DFT results

DFT (PBEsol) gives MgCd2SSe2 (Immm, No. 71) (remark: doubtful: the gap is so narrow that the bands may be crossed or inverted) a calculated minimum vertical band gap of 0.353 eV.

r2SCAN+SOC gives Y substituting for Sr in SrCa7 (Fm-3m) (1 in 4) an electronic density of states near the Fermi level (within about 0.4 eV) of 1.139 states/eV per atom.

mBEEF gives a neutral hafnium-site vacancy (V_Hf) in Hf2NbC3 (I4/mmm, No. 139) (30-atom cell, from the pure elements) (remark: doubtful: it includes the strain energy of another functional's geometry) a formation energy E_f of 7.60 eV.

WC gives the (010) face of lead(II) sulfide (PbS) (P2_1/m, No. 11) (4.0 Å film) (remark: doubtful: it includes the strain energy of another functional's geometry) a surface energy per unit area of 0.23 J m⁻².